First-principles data

crystal; system; theory; remark; Ni 2p3/2 BE shift from the substrate signal [eV]
clean NiSi(010) slab (Miller indices referred to the Pnma cell with b shortest); "surface Ni atom (bonded to 4 Si, and to 2 C of the adsorbate; 0.1 Å above the adsorbate-free surface's top heavy atom) beside intact adsorbed RuCp2, coverage 0.89 per nm²"; RPBE ΔSCF on r2SCAN+rVV10 geometries; "its lab check passed, but had no case like this; the thin slab distorts; the surface is metastable, as it has a lower form; partly dissociated, with a bond stretched by over 18%"; -0.72